Computed values

Fe incorporated on the vanadium sublattice (Fe_V) in A15 V3Si (No. 223) (1 of 24 replaced) was studied in r2SCAN meta-GGA, where its cell length a equals 4.660 angstrom, its average distance from the impurity site to the 14 nearest atoms equals 2.695 angstrom and its change in cell volume per atom equals -1.160 %.
In the lab, Cu (Fm-3m) shows a = 3.6 Å (fcc, 298 K) and a density of 8.92 g/cm³ (cubic, 293 K). Cu was studied in DFT (PBEsol), where its cell length a equals 3.566 angstrom, its volumetric mass density equals 9.307 g cm⁻³, its mean nearest-neighbour (NN) spacing equals 2.522 angstrom and its smallest interatomic separation equals 2.522 angstrom.
Ge incorporated on the Bi sublattice (Ge_Bi) (site 3 of 4) in Bi4Se3Te3 (No. 8) (1 of 12 replaced) was studied in rVV10, where its cell length a equals 7.484 angstrom, its b-axis lattice constant equals 4.320 angstrom, its c lattice constant equals 20.23 angstrom, its average distance from the impurity site to the 6 nearest atoms equals 3.024 angstrom and its change in cell volume per atom equals -1.516 %.
Within DFT (PBEsol), NbVC2 (No. 187) is found to have a cell length a of 2.933 angstrom and a c lattice constant of 5.487 angstrom.